{"formula": "(001)-oriented Y3Au4Ga2 surface", "sg": "C2/m", "case": "7.7 Å film", "xc": "r2SCAN", "E_surf [J m⁻²]": 1.09}
{"formula": "In4AlP2As3", "sg": "Cm", "xc": "PBEsol", "remark": "without LO-TO splitting", "highest optical phonon frequency at Γ [cm⁻¹]": 402}
{"formula": "Fe4Co2Pt5Ni5", "sg": "Amm2", "case": "point defect Ag_Pt (next to 2 Co, 4 Fe, 2 Ni and 4 Pt), 1 in 10", "xc": "r2SCAN", "substitutional energy [eV]": 1.32}
{"formula": "Rh2O3(II)-type aluminum oxide", "case": "point defect Te_Al, 1 in 16", "xc": "PBEsol", "total spin moment m_s of the cell [μB]": 1, "maximum local spin moment [μB]": 0.215}
{"formula": "(10-10)-oriented Y3PtAl3Ge2 surface", "sg": "P-62m", "case": "6.0 Å film", "xc": "r2SCAN+D3(BJ)+SOC", "density of states within about 0.2 eV of the Fermi energy [states/eV per atom]": 0.292}
{"formula": "Ti2NbSi2", "sg": "P4/mbm", "case": "point defect Mn_Ti, 1 in 12", "xc": "PBEsol", "density of states within about 0.4 eV of the Fermi energy [states/eV per atom]": 0.532, "spin polarization P close to the Fermi level [%]": 7.79, "total spin moment m_s of the cell [μB]": 1.47, "maximum local spin moment [μB]": 1.839}
{"formula": "Mg3V2O8", "sg": "R-3m", "case": "(0001) surface, 4.6 Å film", "xc": "HSEsol", "E_vac − E_CBM [eV]": 2.88}
{"formula": "K2FeO6I", "sg": "Fm-3m", "case": "neutral point defect V_I, 40-atom cell, from the pure elements", "xc": "r2SCAN+rVV10", "remark": "not the ground state", "formation energy E_f [eV]": 8.41}
{"formula": "ZrNi2Si2", "sg": "I4/mmm", "xc": "HISS", "density of states within about 0.4 eV of the Fermi energy [states/eV per atom]": 0.341}
{"formula": "Ti4N", "sg": "Pm-3m", "xc": "PBEsol", "formation enthalpy [eV per atom]": -0.83}
{"formula": "Hf2RuSi2", "sg": "P4/mbm", "xc": "PBEsol", "elastic tensor component C33 [GPa]": 277.5, "elastic tensor component C44 [GPa]": 125.0, "Poisson's ratio from the Hill-averaged bulk and shear moduli": 0.284, "polycrystalline longitudinal elastic wave velocity v_l [km/s]": 5.457, "shear sound speed (polycrystalline) [km/s]": 2.998, "Debye temperature from elastic constants [K]": 395.4}
{"formula": "MnCoSn4", "sg": "C2/m", "case": "point defect Rh_Co, 1 in 4", "xc": "PET-OMat-S (machine-learned potential)", "remark": "doubtful", "substitutional energy [eV]": -1.10}
{"formula": "(10-11)-oriented Ag2Cu3 surface", "sg": "R-3m", "case": "7.0 Å film", "xc": "r2SCAN", "remark": "doubtful", "density of states within about 0.2 eV of the Fermi energy [states/eV per atom]": 0.293}
{"formula": "(100)-oriented W5Cr surface", "sg": "C2/m", "case": "9.3 Å film", "xc": "r2SCAN", "density of states within about 0.2 eV of the Fermi energy [states/eV per atom]": 0.652}
{"formula": "ZrRu2Sn", "sg": "Fm-3m", "case": "point defect In_Sn, 1 in 8", "xc": "OFR2", "remark": "doubtful: it includes the strain energy of another functional's geometry", "substitutional energy [eV]": 0.46}
{"formula": "CaAuZn3", "sg": "C2/c", "case": "neutral Au vacancy, 30-atom cell", "xc": "r2SCAN", "density of states within about 0.4 eV of the Fermi energy [states/eV per atom]": 0.429}
{"formula": "Ni6InAl", "sg": "P4/mmm", "xc": "PBEsol+DMFT", "max. long-lived d moment (PM state) [μB]": 0.193, "maximum short-time (τ = 0) d-shell moment [μB]": 1.014, "quasiparticle mass enhancement factor m*/m_b": 1.728}
{"formula": "MgYSc", "sg": "P4/nmm", "case": "(100) surface, 8.4 Å film", "xc": "r2SCAN", "average nearest-neighbor distance [Å]": 3.179, "extent of the slab's atomic coordinates along the surface normal [Å]": 6.899, "closest atom–atom distance [Å]": 3.045}
{"formula": "TaNbAsP", "sg": "Cm", "xc": "r2SCAN", "unit-cell parameter a [Å]": 12.07, "b lattice parameter [Å]": 3.387, "unit-cell parameter c [Å]": 6.790, "mass per unit volume [g cm⁻³]": 9.469, "average nearest-neighbor distance [Å]": 2.561, "conventional-cell β [degrees]": 106.3}
{"formula": "ditungsten boride", "sg": "I4/mcm", "case": "point defect Hf_W, 1 in 16", "xc": "optB88-vdW", "density of states within about 0.4 eV of the Fermi energy [states/eV per atom]": 0.513}
{"formula": "SnSiS2Te2", "sg": "P21", "xc": "LAK", "remark": "doubtful", "orientationally averaged effective hole mass (harmonic average) [m₀]": 1.795}
{"formula": "alpha-PbO2-type GeO2", "sg": "Pbcn", "case": "B substituting for Ge, 1 in 8", "xc": "HISS", "remark": "doubtful", "theoretical widest DOS gap near the Fermi level E_F [eV]": 2.905, "lab value": "undoped GeO2 (amorphous): optical gap = 5.6 eV (absorption edge, fused glass)"}
{"formula": "FeCo4Ga5", "sg": "P4/mmm", "xc": "N12", "total magnetic moment per atom [μB per atom]": 0.00}
{"formula": "MnAsSe2S2", "sg": "P-1", "xc": "r2SCAN+rVV10", "density of states within about 0.4 eV of the Fermi energy [states/eV per atom]": 0.245, "spin polarization P close to the Fermi level [%]": 4.65, "maximum local spin moment [μB]": 3.050, "ΔH_mix relative to MnAsSe4 (C2/m) and MnAsS4 (C2/m) [meV/atom]": 7.285}